Mn4Co3Fe (P4/mmm) was studied in PBEsol+DMFT, where its largest screened d-shell local moment in the paramagnetic phase equals 3.096 μ_B and its highest instantaneous on-site magnetic moment of the d electrons equals 3.362 μ_B.
tetragonal Cs₂RuCl₂Br₄ (I4/mmm, No. 139) was studied in PBEsol+DMFT, where its largest screened d-shell local moment in the paramagnetic phase equals 1.774 μ_B and its highest instantaneous on-site magnetic moment of the d electrons equals 2.158 μ_B.
Within PBEsol+DMFT, Heusler MnFe₂Si ((001) in-plane biaxial strain of -1.5%) is found to have a largest screened d-shell local moment in the paramagnetic phase of 2.654 μ_B and a highest instantaneous on-site magnetic moment of the d electrons of 3.005 μ_B.
Within PBEsol+DMFT, monoclinic CoRu₅Sn₆ (C2/m, No. 12) ((001) in-plane biaxial strain of +2.4%) is found to have a largest screened d-shell local moment in the paramagnetic phase of 0.969 μ_B, a highest instantaneous on-site magnetic moment of the d electrons of 1.578 μ_B and a quasiparticle mass enhancement of 1.806.
Fe2TeSeS2 (Pm) (at 8 GPa) was studied in PBEsol+DMFT, where its largest screened d-shell local moment in the paramagnetic phase equals 0.070 μ_B and its highest instantaneous on-site magnetic moment of the d electrons equals 1.551 μ_B.
orthorhombic Fe₄CoNi₂ (Fmm2, No. 42) was studied in PBEsol+DMFT, where its largest screened d-shell local moment in the paramagnetic phase equals 2.090 μ_B and its highest instantaneous on-site magnetic moment of the d electrons equals 2.492 μ_B.
orthorhombic Co₆PtNi₅ (Immm, No. 71) was studied in PBEsol+DMFT, where its largest screened d-shell local moment in the paramagnetic phase equals 1.196 μ_B, its highest instantaneous on-site magnetic moment of the d electrons equals 1.739 μ_B and its quasiparticle mass enhancement equals 2.797.
trigonal TiIrCuAl₅ (P3m1, No. 156) was studied in PBEsol+DMFT, where its largest screened d-shell local moment in the paramagnetic phase equals 0.215 μ_B, its highest instantaneous on-site magnetic moment of the d electrons equals 1.690 μ_B and its quasiparticle mass enhancement equals 1.119.